formula  symmetry  theory  volume per atom [Å³/atom]
Hf₂GaC  R3m  PET-OMAD-S (machine-learned potential)  16.0
GaIn₄AsP₄  R3m  r2SCAN  25.1
TaP  P6₃/mmc  r2SCAN  19.1
Pb6SnSSe6  R3m  PBEsol  27.7